DFT results

r²SCAN-D4//ωB97X-D3(BJ) gives the gas-phase electron-impact dissociative ionization GaHBr + e⁻ → H⁺ + GaBr + 2e⁻ (remark: not checked against measurements) a thermochemical threshold energy at 0 K of 14.75 eV.